Computed values

r2SCAN meta-GGA run on AuCu3-type uranium trialuminide finished: unscreened plasma energy of free electrons = 4.92 eV, lowest plasmon = 15.42 eV, plasmonic quality −ε1/ε2 at 633 nm = 0.06, sunlight absorbed by an opaque piece = 41 %, daylight through a 10 nm film = 23 %, mean interband ε2 from 800 to 2500 nm = 31
r2SCAN meta-GGA run on TaV4Fe5 (space group P4/mmm) finished: unscreened plasma energy of free electrons = 4.35 eV, least unscreened plasma energy over polarisations = 3.37 eV, lowest plasmon = 16.51 eV, sunlight absorbed by an opaque piece = 41 %, daylight through a 10 nm film = 25 %, width of hyperbolic range = 0.00 eV